crystal, space group, case, theory, remark, result
rhombohedral YOF, R-3m, "W on Y's site, in the growth that favours it most, with chemical potentials relative to the elements of 0 eV for W and -4.87 eV for Y", r2SCAN with HSE06 band edges, not checked against measurements, defect formation energy at the valence band maximum (q = +3) -7.26 eV; defect formation energy at the valence band maximum (q = +2) -4.54 eV; defect formation energy at the valence band maximum (q = +1) -1.17 eV; defect formation energy at the valence band maximum (q = 0) 4.19 eV; defect formation energy at the valence band maximum (q = -1) 8.88 eV; defect formation energy at the valence band maximum (q = -2) 14.24 eV
rhombohedral TiBaO3, -, "substitutional B impurity at the Ba site (BBa), in the growth that favours it most, with chemical potentials relative to the elements of -0.65 eV for B and -2.82 eV for Ba", r2SCAN with HSE06 band edges, not checked against measurements, defect formation energy at the valence band maximum (q = +1) -0.97 eV; ΔHf (EF = E_VBM + Eg/2) 1.01 eV
hafnon (HfSiO4), -, "substitutional Ga impurity at the Si site (GaSi), in the growth that favours it most, with chemical potentials relative to the elements of -3.57 eV for Ga and -7.1 eV for Si", r2SCAN with HSE06 band edges + a polaron self-interaction correction, not checked against measurements, defect formation energy at the valence band maximum (q = 0) 2.56 eV
beta-Si3N4, "P63/m, hexagonal", "B interstitial defect (B_i), with the pure elements as reservoirs", HSE06, a lower state may be missing; not checked against measurements, defect formation energy at the valence band maximum (q = +3) -0.37 eV; defect formation energy at the valence band maximum (q = +2) 0.72 eV; defect formation energy at the valence band maximum (q = -3) 18.13 eV
ZB InP, -, "As interstitial defect (As_i), in the growth that favours it most, with chemical potentials relative to the elements of -0.02 eV for As", r2SCAN+rVV10 with HSE06 band edges, a lower state may be missing; not checked against measurements, defect formation energy at the valence band maximum (q = -1) 4.65 eV; defect formation energy at the valence band maximum (q = -2) 6.93 eV
ferroelectric orthorhombic ZrO2, -, "Li interstitial defect (Li_i), in the growth that favours it most, with chemical potentials relative to the elements of -0.6 eV for Li", r2SCAN with HSE06 band edges, a lower state may be missing; not checked against measurements, defect formation energy at the valence band maximum (q = +1) -2.83 eV; ΔHf (EF = E_VBM + Eg/2) -0.08 eV
rhombohedral Sb2Te3, R-3m, "Zn on Sb's site, in the growth that favours it most, with chemical potentials relative to the elements of -1.07 eV for Zn and -0.33 eV for Sb", r2SCAN+rVV10 with HSE06 band edges, an unsure finite-size correction; not checked against measurements, defect formation energy at the valence band maximum (q = -1) 0.50 eV; ΔHf (EF = E_VBM + Eg/2) 0.29 eV
α-TeO2, "P41212, tetragonal", "substitutional P impurity at the O site (PO), in the growth that favours it most, with chemical potentials relative to the elements of -4.32 eV for P and -1.58 eV for O", r2SCAN with HSE06 band edges, an unsure finite-size correction; not checked against measurements, defect formation energy at the valence band maximum (q = +5) -5.09 eV
bixbyite In2O3, "Ia-3, cubic", "substitutional As impurity at the O site (AsO), in the growth that favours it most, with chemical potentials relative to the elements of 0 eV for As and -2.57 eV for O", r2SCAN with HSE06 band edges, an unsure finite-size correction; not checked against measurements, defect formation energy at the valence band maximum (q = +5) -5.93 eV; defect formation energy at the valence band maximum (q = +4) -4.52 eV; defect formation energy at the valence band maximum (q = +3) -3.01 eV
Pb2ZrTiO6, R3m, "interstitial Ru, in the growth that favours it most, with chemical potentials relative to the elements of 0 eV for Ru", r2SCAN with HSE06 band edges, a lower state may be missing; not checked against measurements, defect formation energy at the valence band maximum (q = +4) -4.26 eV; defect formation energy at the valence band maximum (q = +3) -2.92 eV; defect formation energy at the valence band maximum (q = +2) -1.60 eV; defect formation energy at the valence band maximum (q = +1) 0.56 eV; defect formation energy at the valence band maximum (q = 0) 3.16 eV; ΔHf (EF = E_VBM + Eg/2) 2.28 eV
In3AlAs4, P-43m, "interstitial B, an ordered alloy, in the growth that favours it most, with chemical potentials relative to the elements of -0.12 eV for B", r2SCAN+rVV10 with HSE06 band edges, a lower state may be missing; not checked against measurements, defect formation energy at the valence band maximum (q = +3) 2.79 eV; defect formation energy at the valence band maximum (q = +2) 2.99 eV; defect formation energy at the valence band maximum (q = +1) 2.84 eV; defect formation energy at the valence band maximum (q = -1) 5.30 eV; ΔHf (EF = E_VBM + Eg/2) 3.36 eV
orthorhombic ZrHfO4, "Cmmm, orthorhombic", "substitutional Sb impurity at the Zr site (SbZr), in the growth that favours it most, with chemical potentials relative to the elements of -0.57 eV for Sb and -7.32 eV for Zr", r2SCAN with HSE06 band edges, the host itself is unstable; the chemical potentials are unsure; not checked against measurements, defect formation energy at the valence band maximum (q = +1) -2.87 eV; defect formation energy at the valence band maximum (q = 0) 0.93 eV; defect formation energy at the valence band maximum (q = -1) 3.97 eV; ΔHf (EF = E_VBM + Eg/2) -0.22 eV